{"formula": "HfTi₂W₃N₆", "sg": "P3m1", "xc": "GGA-PBE", "DOS near EF (about ±0.4 eV) [states/eV per atom]": 0.377}
{"formula": "Sc₂ZrN₂S₂", "sg": "P-6m2", "xc": "HSEsol", "calculated electronic band gap [eV]": 1.58}
{"formula": "TaNb₂W₃C₅", "sg": "Cm", "case": "(010) in-plane biaxial strain of +1%", "xc": "r²SCAN", "maximum distance from C to its first-shell neighbors [Å]": 2.295, "out-of-plane strain ε⊥ for the (010) orientation [%]": -0.681}
{"formula": "GeC₃Si₆", "sg": "Cm", "xc": "GFN1-xTB (tight binding)", "DOS near EF (about ±0.2 eV) [states/eV per atom]": 0.052}
{"formula": "WVSi", "sg": "I4mm", "xc": "GGA-PBE", "formation energy [eV atom⁻¹]": -0.21}
{"formula": "L10 NiCu", "xc": "LDA", "remark": "without LO-TO splitting", "highest-frequency Γ mode without LO–TO splitting [1/cm]": 300}
{"formula": "FeCoNi₂", "sg": "Pmm2", "xc": "GGA-PBEsol", "maximum distance from Co to its first-shell neighbors [Å]": 2.479}
{"formula": "Co₃NiSi₄", "sg": "R3", "xc": "GGA-PBEsol", "remark": "doubtful: it includes the strain energy of another functional's geometry", "formation energy [eV atom⁻¹]": -0.67}
{"formula": "CuAu-ordered Ga2AsP", "sg": "P-4m2", "case": "-4.5% biaxial strain in the (001) plane", "xc": "PBE+D3(BJ)", "cell volume per atom [A^3/atom]": 20.5}
{"formula": "Ba₂CuSe₃", "sg": "P-6", "xc": "PW91", "cell volume per atom [A^3/atom]": 40.2}
{"formula": "ordered W₀.₅Mo₀.₅S₂", "sg": "P-6m2", "xc": "GFN1-xTB (tight binding)", "remark": "doubtful: it relaxed to a cell whose proportions differ from the given one's by over 8%", "cell volume per atom [A^3/atom]": 17.3}
{"formula": "Pb₂TiNbO₆", "sg": "P4/mmm", "case": "-4.5% uniaxial strain parallel to [110]", "xc": "LDA", "DOS near EF (about ±0.2 eV) [states/eV per atom]": 0.229}